Task: estimate the HSE06 with spin–orbit coupling result for conduction electrons in BiNa3O3 (I-43m) (remark: The electrons are so heavy that they may hop rather than move in bands, which the calculation assumes).
Answer: Seebeck coefficient at 600 K (doping 1e+18 per cm³) -744 μV/K, Seebeck coefficient at 600 K (doping 1e+19 per cm³) -546 μV/K, Seebeck coefficient at 600 K (doping 1e+20 per cm³) -347 μV/K and Seebeck coefficient at 600 K (doping 1e+21 per cm³) -138 μV/K

Q: What does r²SCAN give for BaAl4As2O12 (I4/m) (at 300 K)?
A: The cubic forces at classical thermal displacements percent of harmonic is 11, the four phonon percent of heat carrying phonons scattering is 2 and the tunnelling percent of conductivity is 5.

Task: estimate the r²SCAN result for Hf3Ni4Bi2Sb2 (I-42m).
Answer: vibrational free energy (50 K) 28 meV/atom, vibrational free energy (100 K) 24 meV/atom, vibrational free energy (200 K) 4 meV/atom, vibrational free energy (298 K) -27 meV/atom, vibrational free energy (600 K) -167 meV/atom and vibrational free energy (1000 K) -411 meV/atom

Task: estimate the r²SCAN result for LaCN2F (P21/m) (at 600 K).
Answer: lattice thermal conductivity (a) 1.8 W/(m K), lattice thermal conductivity (b) 1.8 W/(m K) and lattice thermal conductivity (c) 1.9 W/(m K)

Q: What does r²SCAN give for RhYSi (Pnma)?
A: The rms displacement along one axis at 298 K (Y) is 0.075 Å, the rms displacement along one axis at 298 K (Rh) is 0.074 Å and the rms displacement along one axis at 298 K (Si) is 0.078 Å.

Q: What does r²SCAN give for ilmenite-type ZnGeO3 (R-3)?
A: The mean linear thermal expansion at 300 K is 8.5 ppm/K, the mean linear thermal expansion from 300 to 1000 K is 10.0 ppm/K, the fully quasi harmonic thermal expansion at 300 K is 8.9 ppm/K, the mean Gruneisen parameter at 300 K is 1.52, the thermal pressure at 300 K is 4.7 MPa/K and the zero point swelling is 0.76 % of volume.

Task: estimate the r2SCAN+rVV10 result for C5H8N2S (Cmcm) (remark: has imaginary modes).
Answer: highest phonon frequency 3248 cm-1 and highest longitudinal phonon frequency at gamma 3248 cm-1

Task: estimate the r²SCAN result for BaNpP2O8 (C2/c).
Answer: formation energy -3.1 eV per atom

Q: What does r²SCAN give for Cu4Zr3Ge2 (P-62m)?
A: The rms displacement along one axis at 0 K (Zr) is 0.036 Å, the rms displacement along one axis at 0 K (Cu) is 0.043 Å and the rms displacement along one axis at 0 K (Ge) is 0.037 Å.

Q: What does r2SCAN+rVV10 give for ZnBaOTe (P63mc) (at 300 K)?
A: The frequency below which heat is carried in 100 nm grains (50%) is 53 cm-1 and the frequency below which heat is carried in 100 nm grains (90%) is 117 cm-1.

Q: What does r²SCAN give for TiCr3GaSe8 (R3m) (at 300 K)?
A: The cubic forces at classical thermal displacements percent of harmonic is 17, the four phonon percent of heat carrying phonons scattering is 3 and the tunnelling percent of conductivity is 1.

Task: estimate the r²SCAN result for cubic barium stannate (at 300 K).
Answer: frequency below which heat is carried in 100 nm grains (50%) 140 cm-1 and frequency below which heat is carried in 100 nm grains (90%) 293 cm-1

Q: What does HSE06 with spin–orbit coupling give for holes in Ba2BiVO6 (Cmc21)?
A: The Seebeck coefficient at 300 K (doping 1e+18 per cm³) is 702 μV/K, the Seebeck coefficient at 300 K (doping 1e+19 per cm³) is 503 μV/K, the Seebeck coefficient at 300 K (doping 1e+20 per cm³) is 304 μV/K and the Seebeck coefficient at 300 K (doping 1e+21 per cm³) is 103 μV/K.

Q: What does r²SCAN give for V3Sr5O12Br (P63/m)?
A: The vibrational free energy (50 K) is 61 meV/atom, the vibrational free energy (100 K) is 59 meV/atom, the vibrational free energy (200 K) is 45 meV/atom, the vibrational free energy (298 K) is 23 meV/atom, the vibrational free energy (600 K) is -81 meV/atom and the vibrational free energy (1000 K) is -274 meV/atom.

Task: estimate the HSE06 with spin–orbit coupling result for mobile holes (h⁺) in CsICl2 (cesium dichloroiodide) (R-3m).
Answer: Seebeck coefficient at 600 K (doping 1e+18 per cm³) 761 μV/K, Seebeck coefficient at 600 K (doping 1e+19 per cm³) 563 μV/K, Seebeck coefficient at 600 K (doping 1e+20 per cm³) 366 μV/K and Seebeck coefficient at 600 K (doping 1e+21 per cm³) 172 μV/K

Task: estimate the r²SCAN result for Mo2C (P-31m).
Answer: mean phonon frequency (Mo) 184 cm-1 and mean phonon frequency (C) 604 cm-1

Task: estimate the r²SCAN result for cubic ruthenium diselenide (at 300 K).
Answer: frequency below which heat is carried (50%) 101 cm-1 and frequency below which heat is carried (90%) 187 cm-1

Task: estimate the PBEsol+U result for Pd2OF3 (Pm).
Answer: static dielectric constant 13

Task: estimate the r2SCAN with spin–orbit coupling result for conduction electrons in InSr (Fdd2) (remark: The undoped crystal's own electrons and holes change the coefficient by 10 μV/K or more up to 10²⁰ per cm³ at 300 K, up to 10²⁰ at 600 K and up to 10²¹ at 900 K, and the second set's often at heavier doping and lower temperature too. Those values hang on the overlap, and on giving electrons and holes the same relaxation time. r2SCAN can close a real gap. HSE06 gives these bands no gap).
Answer: highest power factor over relaxation time (300 K) 15 ×10¹⁰ W/(m K² s), highest power factor over relaxation time (600 K) 36 ×10¹⁰ W/(m K² s) and highest power factor over relaxation time (900 K) 43 ×10¹⁰ W/(m K² s)

Task: estimate the r²SCAN result for NaH3Se2O6 (sodium trihydrogen selenite) (P21/c) (remark: has imaginary modes; without LO-TO splitting).
Answer: highest zone-center phonon 2760 cm⁻¹

Task: estimate the r²SCAN result for BaHCl (barium hydride chloride) (P4/nmm).
Answer: energy above hull 0.0 meV/atom, cohesive energy 3.75 eV/atom and density 4.12 g/cm³
As measured, BaHCl (P4/nmm) has a density of 4.15 g/cm³ (PbFCl type).

Q: What does HSE06 with spin–orbit coupling give for mobile holes (h⁺) in CdHg2MgS4 (I-42m)?
A: The Seebeck coefficient at 600 K (doping 1e+18 per cm³) is 687 μV/K, the Seebeck coefficient at 600 K (doping 1e+19 per cm³) is 489 μV/K, the Seebeck coefficient at 600 K (doping 1e+20 per cm³) is 296 μV/K and the Seebeck coefficient at 600 K (doping 1e+21 per cm³) is 129 μV/K.

Q: What does r²SCAN give for Be5Te3Se2 (I-4m2) (at 600 K)?
A: The frequency below which heat is carried in 100 nm grains (50%) is 93 cm-1 and the frequency below which heat is carried in 100 nm grains (90%) is 147 cm-1.

Q: What does r2SCAN with spin–orbit coupling give for conduction electrons in C16H6O8Pb2 (C2/m)?
A: The Seebeck coefficient at 600 K (doping 1e+18 per cm³) is -640 μV/K, the Seebeck coefficient at 600 K (doping 1e+19 per cm³) is -442 μV/K, the Seebeck coefficient at 600 K (doping 1e+20 per cm³) is -248 μV/K and the Seebeck coefficient at 600 K (doping 1e+21 per cm³) is -89 μV/K.